Calculated properties

Crystal & Space group & Functional & Result & experiment \\
\hline
Ga$_{2}$SrSiS$_{6}$ & P1 & r2SCAN+rVV10 & density 3.36 g/cm³; energy relative to competing phases 28 meV per atom; atomisation energy per atom 4.30 eV atom⁻¹ & - \\
MgTl$_{2}$SiSe$_{4}$ & Cm & r2SCAN+rVV10 & density 5.80 g/cm³; atomisation energy per atom 3.52 eV atom⁻¹ & - \\
InBO3 & Pnnm & r²SCAN & density 5.12 g/cm³; energy relative to competing phases 81 meV per atom; atomisation energy per atom 5.63 eV atom⁻¹ & - \\
ZnLi$_{2}$O$_{2}$ & P4$_{2}$/nmc & r2SCAN+D4 & density 3.89 g/cm³; energy relative to competing phases 44 meV per atom & - \\
Ba2AuPF2 & P63/mmc & r²SCAN & density 6.54 g/cm³; energy relative to competing phases 36 meV per atom; atomisation energy per atom 4.68 eV atom⁻¹ & - \\
La$_{2}$TlF$_{7}$ & Immm & r²SCAN & density 6.51 g/cm³; energy relative to competing phases 106 meV per atom; atomisation energy per atom 5.49 eV atom⁻¹ & - \\
ZrSF$_{2}$ & C2/m & r2SCAN+rVV10 & density 4.00 g/cm³; energy relative to competing phases 121 meV per atom; atomisation energy per atom 5.82 eV atom⁻¹ & - \\
TlCdF3 & Pm-3m & rev-vdW-DF2 & density 7.11 g/cm³; energy relative to competing phases 10 meV per atom & density = 7.309 g/cm³ (perovskite (cubic), 298 K, X-ray) \\
TiV4B4P3 & P3m1 & r2SCAN+rVV10 & density 5.10 g/cm³; energy relative to competing phases 15 meV per atom; atomisation energy per atom 5.97 eV atom⁻¹; electronic density of states at the Fermi level N(E$_{F}$) 0.34 per eV per atom & - \\
CuNb$_{10}$Ti & P4/nmm & r²SCAN & density 8.28 g/cm³; energy relative to competing phases 11 meV per atom; atomisation energy per atom 6.06 eV atom⁻¹; electronic density of states at the Fermi level N(E$_{F}$) 1.28 per eV per atom & - \\
titanium triselenide & P2$_{1}$/m & r2SCAN+D4 & density 5.38 g/cm³; energy relative to competing phases 15 meV per atom & - \\
PdSrP & P2$_{1}$3 & r²SCAN & density 5.63 g/cm³; energy relative to competing phases 17 meV per atom; atomisation energy per atom 4.19 eV atom⁻¹; electronic density of states at the Fermi level N(E$_{F}$) 0.19 per eV per atom & - \\
Tl$_{4}$KS$_{2}$I & I4/mcm & r2SCAN+rVV10 & density 7.17 g/cm³; atomisation energy per atom 2.94 eV atom⁻¹ & - \\
SnI$_{3}$Cl$_{3}$ & P$\bar{1}$ & r2SCAN+rVV10 & density 3.89 g/cm³; energy relative to competing phases 22 meV per atom; atomisation energy per atom 2.36 eV atom⁻¹ & - \\
BaRhH3 & Pm-3m & r²SCAN & density 6.77 g/cm³; energy relative to competing phases 67 meV per atom; atomisation energy per atom 3.41 eV atom⁻¹; electronic density of states at the Fermi level N(E$_{F}$) 0.20 per eV per atom & - \\
Ti$_{3}$BaO$_{6}$ & C2/m & r2SCAN+rVV10 & density 4.37 g/cm³; atomisation energy per atom 6.69 eV atom⁻¹ & - \\